NbMoO$_{4}$ in No. 65
functional: HSE06
largest site-resolved magnetic moment: 1.60 μ_B
μ_0M_s: 0.00 T

V$_{2}$SiO$_{5}$ in No. 141
functional: HSE06
largest site-resolved magnetic moment: 1.49 μ_B
μ_0M_s: 0.00 T
energy change from FM to the most stable non-FM ordering: -119 meV per magnetic atom

Mg$_{4}$MnTe$_{4}$Se in No. 82
functional: HSE06
remark: the magnetic order is undecided
largest site-resolved magnetic moment: 4.53 μ_B
μ_0M_s: 0.00 T
energy change from FM to the most stable non-FM ordering: 0.0 meV per magnetic atom

perovskite ScVO$_{3}$
functional: r2SCAN+U+rVV10
largest site-resolved magnetic moment: 1.50 μ_B
μ_0M_s: 0.00 T
energy change from FM to the most stable non-FM ordering: -1 meV per magnetic atom